Crystal & Space group & Case & Method & Remark & Result \\
\hline
CsGaBr4 & Pnma & neutral Br vacancy (site 1 of 3), 24-atom cell & DD-RSH-CAM & doubtful & theoretical widest DOS gap near the Fermi level EF 3.328 eV \\
NaO2Cl & No. 15 & Se substituting for Cl, 1 of 6 replaced & r²SCAN+D3(BJ) & - & theoretical HOMO-LUMO gap 1.254 eV \\
Heusler LiIrGa2 & - & - & vdW-DF-C09 & - & density of electronic states g(E) within roughly 0.4 eV on either side of the Fermi level 0.405 states/eV per atom \\
hafnium bismuth telluride HfBiTe & No. 166 & - & r2SCAN meta-GGA & - & theoretical electronic band gap 0.0 eV \\
D019 Ni3In & - & Ag substituting for Ni, 16.7% Ag-doped & HSE06 hybrid DFT & doubtful: the cells may be in different spin or electronic states, so their differences needn't come from the stated change & density of electronic states g(E) within roughly 0.4 eV on either side of the Fermi level 0.301 states/eV per atom; spin polarization P close to the Fermi level -11.08 %; total spin magnetic moment of the cell 3.734 Bohr magnetons; max. atomic spin moment ms 0.897 Bohr magnetons \\
Bi4O4TeS & No. 65 & - & MACE-MPA-0 (machine-learned potential) & - & cell volume per atom 19 Å³/atom \\
BaCaAg2TeSF2 & No. 44 & - & mBEEF & doubtful: it includes the strain energy of another functional's geometry & ΔH_mix relative to BaCaAg2Te2F2 (P4mm) and BaCaAg2S2F2 (P4mm) 19.45 meV per atom \\
SbSeCl & No. 11 & - & HSE12s & - & theoretical electronic band gap 1.3 eV \\
beryllium cadmium oxide BeCd2O3 & No. 36 & (110) facet, film 15.0 angstroms in thickness & HSE12 & - & EA 4.2 eV \\
GeAl2O4 & No. 40 & - & HSE06 hybrid DFT & - & lattice parameter a 8.119 Å; b lattice parameter 9.609 Å; lattice parameter c 4.971 Å \\
(100) ordered Mg0.5Cd0.5S surface & No. 115 & film 18.3 angstroms in thickness & r2SCAN meta-GGA & - & EA 3.8 eV \\
Sc-Zr-Zn compound Sc2ZrZn & No. 123 & (110) facet, film 4.5 angstroms in thickness & HSE06 hybrid DFT & doubtful: it includes the strain energy of another functional's geometry & surface formation energy 1.2 J m⁻² \\
Ta-Cu compound TaCu2 & No. 191 & (11-20) facet, film 10.5 angstroms in thickness & GGA-PBEsol & - & density of electronic states g(E) within roughly 0.2 eV on either side of the Fermi level 0.765 states/eV per atom \\
AsSe2 & No. 12 & two-dimensional crystal, thickness of 3 layers & HISS+SOC & - & EA 3.9 eV \\
Hf-Co-Ni compound Hf2CoNi6 & No. 12 & (001) facet, film 17.8 angstroms in thickness & r2SCAN meta-GGA & - & workfunction 4.9 eV \\
CuIn2S2Se2 & C2 & As substituting for Se, 1 in 10 & PET-OMAD-S (machine-learned potential) & - & ΔE_sub 1.0 eV \\
(010) Pb3SSe2 surface & No. 11 & film 8.5 angstroms in thickness & LDA (VWN) & doubtful: it includes the strain energy of another functional's geometry & surface formation energy 0.4 J m⁻² \\
Cd3Ga2HfO8 & Cm & neutral Hf-on-Cd antisite (site 3 of 3), 28-atom cell & HSE12 & - & theoretical widest DOS gap near the Fermi level EF 2.174 eV; theoretical HOMO-LUMO gap 1.215 eV \\
Ca-Ag-In compound CaAg2In & No. 194 & (10-10) facet, film 8.2 angstroms in thickness & r²SCAN+D4 & - & theoretical electronic band gap 0.0 eV \\
calcium platinum zinc silicide Ca2Pt4ZnSi3 & No. 115 & neutral antisite Ca on the Zn sublattice, supercell of 40 atoms & r2SCAN meta-GGA & - & density of electronic states g(E) within roughly 0.4 eV on either side of the Fermi level 0.475 states/eV per atom \\
La-Y-Ni-Zn compound LaY2Ni4Zn2 & No. 12 & - & HSE06 hybrid DFT & - & theoretical electronic band gap 0.0 eV \\
palladium nickel selenide Pd3NiSe4 & No. 84 & Sb substituting for Pd (site 1 of 2), 1 of 12 replaced & SevenNet-0 (machine-learned potential) & - & ΔE_sub 0.4 eV \\
cesium gold oxide Cs3AuO & No. 194 & (10-10) facet, film 6.7 angstroms in thickness & vdW-DF3-opt1 & - & theoretical electronic band gap 1.4 eV \\
hafnium zirconium platinum sulfide HfZrPtS6 & No. 156 & - & HISS & - & theoretical widest DOS gap near the Fermi level EF 1.577 eV; theoretical HOMO-LUMO gap 1.577 eV \\